compound  case  method  remark  result
MgZnO2 (Pmc21) with Cl on 1.56% of the O sites (6.6×10²⁰ cm⁻³)  ordered alloy, periodic array of neutral dopants, site beside 2 Mg and 2 Zn, at the undoped r2SCAN lattice, site symmetry m  r²SCAN  not checked against measurements; another form is close in energy, and other methods may prefer it  lattice strain along a if the cell were freed 0.402 %; lattice strain along b if the cell were freed 0.471 %; (c − c₀)/c₀ expected on cell optimisation 0.289 %; lattice strain Δa/a<sub>0</sub> normalised by the number of dopant atoms per unit volume 5.85 Å^3; calculated energy gap change attributable purely to doping-induced lattice strain -0.036 eV
β-Ga<sub>2</sub>O<sub>3</sub> (C2/m) containing Tl_Ga defects at 6.3×10²⁰ cm⁻³ (1.67% of all Ga sites)  periodic array of neutral dopants, site beside 6 O, at the undoped r2SCAN lattice, site symmetry m  r²SCAN  not checked against measurements; another form is close in energy, and other methods may prefer it  lattice strain along a if the cell were freed 0.288 %; lattice strain along b if the cell were freed 0.324 %; dopant-induced linear strain perpendicular to a and b, cell relaxed 0.155 %; lattice strain Δa/a<sub>0</sub> normalised by the number of dopant atoms per unit volume 4.03 Å^3; calculated energy gap change attributable purely to doping-induced lattice strain -0.060 eV